DFT results

* tungsten (W) (space group Im-3m, cubic), random substitution of tungsten by sulfur, 3.0 defects per 100 lattice sites, static lattice, directionally averaged: PBEsol + Kubo-Greenwood (remark: spin-orbit coupling, which is left out, would probably raise it) ρ$_{0}$ 34.3 uOhm cm, residual electrical resistivity normalized by defect concentration 11 μΩ cm per % of sites
* Rh (space group Fm-3m), randomly placed Mo atoms on Rh sites, 12.0 per 100 lattice sites, atoms at rest, averaged over directions: PBEsol + Kubo-Greenwood ρ$_{0}$ 24.2 uOhm cm, residual electrical resistivity normalized by defect concentration 2.0 μΩ cm per % of sites